Q: What does MACE-MPA-0 (machine-learned potential) give for Au2InSn (P-6m2)?
A: The bulk modulus B is 68 GPa.

Task: estimate the DFT-PBEsol result for CdGeP2 (I-42d) (constrained to the ZnGeP2 lattice).
Answer: hole effective mass (harmonic mean over directions) 0.206 m_e

Experiment gives SiC (3C, F-43m) at ambient pressure a band gap of 2.2 eV (bulk).
Q: What does GFN1-xTB (tight binding) give for 3C-SiC (F-43m) (at 6 GPa)?
A: The calculated energy band gap is 1.91 eV.

Task: estimate the PET-OMAD-S (machine-learned potential) result for IrCuAl4 (I422).
Answer: G_VRH 16.42 GPa, Young's modulus E in the Hill approximation 47.21 GPa, elastic stiffness c11 146.6 GPa, elastic stiffness c12 144.2 GPa, elastic stiffness c13 85.80 GPa and elastic stiffness c33 200.8 GPa